Simulation summary

HfZrO4 [Pc], C on O's site, on the O site with 2 Hf + 2 Zr neighbours at a mean 2.19 Å, net spin 0 μB at charge +2 and 1 μB at charge +1, in a metastable form at charge +2 / HSE06 (remark: one charge is never the lowest (negative U); the host also self-traps holes; such barriers missed their lab check, and real ones can be far lower) / classical capture barrier from the configuration-coordinate curves (hole capture at charge +1) 0.47 eV / Marcus capture barrier (hole capture at charge +1) 0.35 eV
quartz (SiO2) [P3221], B interstitial defect, net magnetization 1 μB (q = +2), 0 μB (q = +1), metastable geometry for q = +1 / HSE06 (remark: one charge is never the lowest (negative U); one vibration describes it poorly; such barriers missed their lab check, and real ones can be far lower) / classical capture barrier from the configuration-coordinate curves (electron capture at charge +2) 1.52 eV / Marcus capture barrier (electron capture at charge +2) 0.16 eV / classical capture barrier from the configuration-coordinate curves (hole capture at charge +1) 0.04 eV / Marcus capture barrier (hole capture at charge +1) 0.06 eV
anatase TiO2 [I41/amd], Sc-for-Ti substitution, total magnetic moment 0 μB for q = +1 and 1 μB for q = 0 / HSE06 (remark: the same atoms are lower as another defect; the spin is unsure; may be a broken-symmetry spin state; the carrier's state changes on the way, so the curve is extrapolated; from an extrapolated curve; such barriers missed their lab check, and real ones can be far lower) / classical capture barrier from the configuration-coordinate curves (electron capture at charge +1) 0.41 eV / Marcus capture barrier (electron capture at charge +1) 0.54 eV
wurtzite GaN, Li-for-Ga substitution adjacent to a B-for-Ga substitution, total magnetic moment 1 μB for q = -1 and 0 μB for q = -2 / HISS (remark: from an extrapolated curve; such barriers missed their lab check, and real ones can be far lower) / classical capture barrier from the configuration-coordinate curves (hole capture at charge -2) 0.28 eV
HfO2 [Pca21], W-for-Hf substitution, total magnetic moment 0 μB for q = +2 and 1 μB for q = +1 / DD-r2SCAN (remark: from an extrapolated curve; such barriers missed their lab check, and real ones can be far lower) / classical capture barrier from the configuration-coordinate curves (electron capture at charge +2) 1.89 eV
c-In2O3, Os-for-In substitution, indium site having 6 oxygen neighbours, mean distance 2.19 Å, excess of spin-up over spin-down worth 2 μB at charge +3 and 3 μB at charge +2, charge +2 relaxed to a metastable form / r2SCAN (remark: the host also self-traps holes; such barriers missed their lab check, and real ones can be far lower) / classical capture barrier from the configuration-coordinate curves (hole capture at charge +2) 0.03 eV / Marcus capture barrier (hole capture at charge +2) 0.04 eV
InGaZnO4 [P2/m], N-for-O substitution adjacent to a Li-for-Zn substitution, with an ordered cation distribution, O site with local environment 2 Ga + 2 Zn, mean neighbour distance 1.99 Å, net spin moment 1 μB when the charge is +3 and 2 μB when it is +2, in a metastable geometry when it is +2 / HSE06 (remark: one charge is never the lowest (negative U); such barriers missed their lab check, and real ones can be far lower) / classical capture barrier from the configuration-coordinate curves (hole capture at charge +2) 0.20 eV
β-Ga2O3 [C2/m], Ga vacancy adjacent to a Ca-for-Ga substitution, first Ga site 4-coordinate by O, mean 1.84 Å, second Ga site 4-coordinate by O, mean 1.84 Å, spin-only moments 4 μB (charge +2) and 3 μB (charge +1), charge +1 in a higher-lying local minimum / r2SCAN (remark: it has rearranged away from the named sites; one charge is never the lowest (negative U); the same atoms are lower as another defect; the spin is unsure; the carrier changes its orbital on the way; one charge would lose its carrier to a band; a real capture probably passes through an excited state; the host also self-traps holes; from an extrapolated curve; such barriers missed their lab check, and real ones can be far lower) / classical capture barrier from the configuration-coordinate curves (hole capture at charge +1) 0.25 eV / Marcus capture barrier (hole capture at charge +1) 0.23 eV
cubic BN, N-on-B antisite defect, total magnetic moment 0 μB for q = 0 and 1 μB for q = -1 / HISS (remark: a lower electronic state was found; such barriers missed their lab check, and real ones can be far lower) / classical capture barrier from the configuration-coordinate curves (electron capture at charge 0) 0.30 eV
wurtzite AlN, Tc-for-Al substitution, total magnetic moment 5 μB for q = -1 and 4 μB for q = -2 / DD-r2SCAN (remark: such barriers missed their lab check, and real ones can be far lower) / classical capture barrier from the configuration-coordinate curves (electron capture at charge -1) 0.01 eV / Marcus capture barrier (electron capture at charge -1) 0.00 eV
α-Al2O3 [R-3c], Au on Al's site, net spin 1 μB at charge +1 and 2 μB at charge 0 / HISS (remark: from an extrapolated curve; such barriers missed their lab check, and real ones can be far lower) / classical capture barrier from the configuration-coordinate curves (hole capture at charge 0) 0.41 eV
hexagonal La2O3, Ti-for-La substitution, total magnetic moment 0 μB for q = +1 and 1 μB for q = 0 / r2SCAN (remark: from an extrapolated curve; such barriers missed their lab check, and real ones can be far lower) / classical capture barrier from the configuration-coordinate curves (electron capture at charge +1) 0.05 eV / Marcus capture barrier (electron capture at charge +1) 0.07 eV
β-Si3N4, H interstitial defect adjacent to a Si vacancy, net magnetization 0 μB (q = +1), 1 μB (q = 0), metastable geometry for q = 0 / HISS (remark: the same atoms are lower as another defect; such barriers missed their lab check, and real ones can be far lower) / classical capture barrier from the configuration-coordinate curves (hole capture at charge 0) 0.04 eV / Marcus capture barrier (hole capture at charge 0) 0.05 eV
4H-SiC [P63mc], O interstitial defect adjacent to a Si-on-C antisite defect, C_k site, net magnetic moment 1 μB when the charge is +1 and 0 μB when it is 0 / r2SCAN (remark: one charge is never the lowest (negative U); the carrier changes its orbital on the way; such barriers missed their lab check, and real ones can be far lower) / classical capture barrier from the configuration-coordinate curves (electron capture at charge +1) 0.43 eV / Marcus capture barrier (electron capture at charge +1) 0.47 eV / Marcus capture barrier (hole capture at charge 0) 0.00 eV
Si-I, O interstitial defect adjacent to Au at a substitutional site, total magnetic moment 1 μB for q = 0 and 0 μB for q = -1 / HISS (remark: from an extrapolated curve; such barriers missed their lab check, and real ones can be far lower) / classical capture barrier from the configuration-coordinate curves (hole capture at charge -1) 0.93 eV
zinc blende GaAs, Ta-for-Ga substitution, total magnetic moment 0 μB for q = +2 and 1 μB for q = +1 / HISS (remark: such barriers missed their lab check, and real ones can be far lower) / classical capture barrier from the configuration-coordinate curves (hole capture at charge +1) 0.00 eV / Marcus capture barrier (hole capture at charge +1) 0.00 eV
cubic GaP, Pd-for-Ga substitution, total magnetic moment 1 μB for q = -2 and 0 μB for q = -3 / HSE06 (remark: such barriers missed their lab check, and real ones can be far lower) / classical capture barrier from the configuration-coordinate curves (electron capture at charge -2) 0.01 eV / Marcus capture barrier (electron capture at charge -2) 0.01 eV
monoclinic ZrO2, Sr-for-Zr substitution, total magnetic moment 1 μB for q = -1 and 0 μB for q = -2 / HSE06 (remark: one charge is never the lowest (negative U); the host also self-traps holes; from an extrapolated curve; such barriers missed their lab check, and real ones can be far lower) / classical capture barrier from the configuration-coordinate curves (hole capture at charge -2) 0.01 eV / Marcus capture barrier (hole capture at charge -2) 0.03 eV
α-quartz GeO2 [P3121], S-for-O substitution, total magnetic moment 1 μB for q = +1 and 0 μB for q = 0 / DD-r2SCAN (remark: the same atoms are lower as another defect; such barriers missed their lab check, and real ones can be far lower) / classical capture barrier from the configuration-coordinate curves (hole capture at charge 0) 0.85 eV / Marcus capture barrier (hole capture at charge 0) 0.65 eV
cubic Y2O3 [Ia-3], O self-interstitial, total magnetic moment 1 μB for q = +1 and 0 μB for q = 0 / HISS (remark: the host also self-traps holes; from an extrapolated curve; such barriers missed their lab check, and real ones can be far lower) / classical capture barrier from the configuration-coordinate curves (hole capture at charge 0) 0.03 eV / Marcus capture barrier (hole capture at charge 0) 0.03 eV
diamond-cubic Ge [Fd-3m], In on Ge's site next to In on Ge's site, net spin 1 μB at charge -1 and 0 μB at charge -2 / HSE06 (remark: the pair isn't bound at some charges; from an extrapolated curve; such barriers missed their lab check, and real ones can be far lower) / classical capture barrier from the configuration-coordinate curves (hole capture at charge -2) 0.50 eV
rutile SnO2 [P42/mnm], Mn on Sn's site, net spin 3 μB at charge 0 and 4 μB at charge -1 / HISS (remark: the carrier changes its orbital on the way; from an extrapolated curve; such barriers missed their lab check, and real ones can be far lower) / classical capture barrier from the configuration-coordinate curves (electron capture at charge 0) 0.01 eV